Calculated properties

RbTaCl6 (space group C2/c); r2SCAN+rVV10; electric field gradient Vzz at Rb -0.27 ×10²¹ V/m²; rubidium electric field gradient (EFG) asymmetry parameter 0.54; Rb quadrupolar coupling constant CQ (absolute value) 0.856 MHz; highest Rb NQR frequency 0.448 MHz; electric field gradient Vzz at Ta -0.70 ×10²¹ V/m²; tantalum electric field gradient (EFG) asymmetry parameter 0.84
AuInZrTe3 (space group P21/m, monoclinic); r2SCAN+rVV10; electric field gradient Vzz at In 4.57 ×10²¹ V/m²; indium electric field gradient (EFG) asymmetry parameter 0.46; In quadrupolar coupling constant CQ (absolute value) 85.3 MHz; highest In NQR frequency 14.0 MHz; electric field gradient Vzz at Zr -3.77 ×10²¹ V/m²; zirconium electric field gradient (EFG) asymmetry parameter 0.19
K2TcO2F4 (space group C2/m, monoclinic); r2SCAN meta-GGA; electric field gradient Vzz at F 11.7 ×10²¹ V/m²; fluorine electric field gradient (EFG) asymmetry parameter 0.29
RbTlCeCl6 (space group P-31c, trigonal); r2SCAN+rVV10; electric field gradient Vzz at Ce 3.58 ×10²¹ V/m²; cerium electric field gradient (EFG) asymmetry parameter 0.00; electric field gradient Vzz at Cl 4.39 ×10²¹ V/m²; chlorine electric field gradient (EFG) asymmetry parameter 0.41; Cl quadrupolar coupling constant CQ (absolute value) 8.67 MHz; highest Cl NQR frequency 4.45 MHz
LiPSe2 (space group Cc, monoclinic); r2SCAN meta-GGA; electric field gradient Vzz at Li 0.075 ×10²¹ V/m²; lithium electric field gradient (EFG) asymmetry parameter 0.17; Li quadrupolar coupling constant CQ (absolute value) 0.073 MHz; highest Li NQR frequency 0.037 MHz; electric field gradient Vzz at P -9.28 ×10²¹ V/m²; phosphorus electric field gradient (EFG) asymmetry parameter 0.35
Ta2Ru5B2As (space group P4/mbm, tetragonal); r2SCAN meta-GGA; electric field gradient Vzz at Ta 22.9 ×10²¹ V/m²; tantalum electric field gradient (EFG) asymmetry parameter 0.84; Ta quadrupolar coupling constant CQ (absolute value) 1753 MHz; highest Ta NQR frequency 347 MHz; electric field gradient Vzz at B -0.26 ×10²¹ V/m²; boron electric field gradient (EFG) asymmetry parameter 0.40
Ca4SbI5 (space group C2/m); r2SCAN+rVV10; electric field gradient Vzz at Sb 1.62 ×10²¹ V/m²; antimony electric field gradient (EFG) asymmetry parameter 0.90; Sb quadrupolar coupling constant CQ (absolute value) 21.2 MHz; highest Sb NQR frequency 5.71 MHz
Ag2ZnInS4 (space group I-4); r2SCAN meta-GGA; electric field gradient Vzz at Zn 0.08 ×10²¹ V/m²; zinc electric field gradient (EFG) asymmetry parameter 0.00; Zn quadrupolar coupling constant CQ (absolute value) 0.236 MHz; highest Zn NQR frequency 0.071 MHz; electric field gradient Vzz at In -0.41 ×10²¹ V/m²; indium electric field gradient (EFG) asymmetry parameter 0.00